DFT results

Fe₃SnC in Pm3̄m, In_Sn defect, 1 in 8
functional: GGA-PBEsol
spin polarisation near the Fermi level: -2.19 %
largest spin moment on one atom: 0.457 μB

Ti₂Cr₂C₃ in C2/m, (001) surface, 14.4 Å film
functional: r²SCAN
remark: doubtful
spin polarisation near the Fermi level: 15.30 %
largest spin moment on one atom: 2.145 μB

Ag₃CuCo₂Sn₂ in R3̄m, Zn_Cu defect, 1 in 4
functional: r²SCAN
remark: doubtful
spin polarisation near the Fermi level: -36.44 %
net spin moment of the cell: 9.415 μB
largest spin moment on one atom: 1.327 μB

NiCu in P6₃/mmc, Cu_Ni× defect, 36-atom cell
functional: r²SCAN
spin polarisation near the Fermi level: -40.73 %
largest spin moment on one atom: 0.349 μB